DFT results

Q: What does r2SCAN give for Nb12Al3Sn in Pmmm?
A: The DOS at EF with SOC is 1.32 per eV per atom.

Task: estimate the r2SCAN result for ordered Sc2In0.5Al0.5N in P-6m2, hexagonal.
Answer: ε″ (interband, 3 eV) 8.3 and ε″ (interband, 5 eV) 7.6